[optB88-vdW] Ni₂BiPTe₂ (Pm, #6) (remark: doubtful: it includes the strain energy of another functional's geometry): energy of mixing from NiPTe and NiBiTe in the P3m1 structure = 6.210 meV/atom